Calculated properties

LDA predicts that gold substituting for germanium (site 1 of 2) in γ-germanium monoselenide (sublattice concentration 1/16) (remark: doubtful: it includes the strain energy of another functional's geometry) has a substitutional energy of 0.59 eV.
PBEsol predicts that O substituting for N (site 2 of 2) in Zr3Ti2TaN6 (C2/m) (1 in 18) has a DOS within ~0.4 eV of E_F of 0.384 states/eV per atom.
PET-OMat-S (machine-learned potential) predicts that a (11-20) slab of Zr₂NiAsP (#194) (t_film = 3.8 Å) has a surface energy γ of 1.53 J m-2.
r²SCAN predicts that a (001) slab of Fe₂Pd₅ (#15) (t_film = 3.5 Å) has a magnetic moment per atom of 1.23 Bohr magnetons per atom.
PBEsol predicts that Fe₄Pt₃Pd₂ (#12) has a magnetic moment per atom of 1.51 Bohr magnetons per atom.
PBEsol gives a (001) slab of MgScPt (#62) (t_film = 8.3 Å) a vacuum work function of 3.46 eV.
PBEsol predicts that a neutral titanium vacancy (14-fold site) in Ti₃Mo₂Co (#123) (24-atom supercell, elemental reference states) has a defect formation enthalpy ΔH_f of 3.64 eV.
r²SCAN predicts that a neutral Ta vacancy (15-fold site) in Ta4Ga2N (Pbam) (28-atom cell, from the pure elements) has a defect formation enthalpy ΔH_f of 2.54 eV.
PBEsol predicts that a (11-20) slab of TaVMoC₂ (#160) (t_film = 6.0 Å) has a vacuum work function of 3.98 eV.
MVS gives an ultrathin sheet of ordered InSbSe₁.₅Te₁.₅ (#12) (thickness of 2 layers) a calculated E_g^dir of 1.320 eV.
r²SCAN+SOC gives Cl substituting for S (site 4 of 4) in In3GaS4Te2 (Cm) (1 in 12) (remark: doubtful: it includes the strain energy of another functional's geometry) a substitutional energy of 0.03 eV.
PBEsol gives tungsten substituting for rhenium in NaReF₆ (#225) (sublattice concentration 1/4) a substitutional energy of -2.90 eV.
PBEsol gives CsRbCa2H6 (Fm-3m) a mean atomic volume of 18.3 Å3/atom.
optPBE-vdW predicts that a (001) slab of NiNbO₄ (#12) (t_film = 12.2 Å) has a DOS within ~0.2 eV of E_F of 0.149 states/eV per atom, a near-E_F spin polarization of 27.53 % and a largest atomic spin magnetic moment of 0.958 μ_B.
PBEsol gives Zr₅Ru (#12) a mean atomic volume of 20.3 Å3/atom.
MACE-MPA-0 (machine-learned potential) predicts that CoGa₂ (#139) has a mean atomic volume of 15.3 Å3/atom.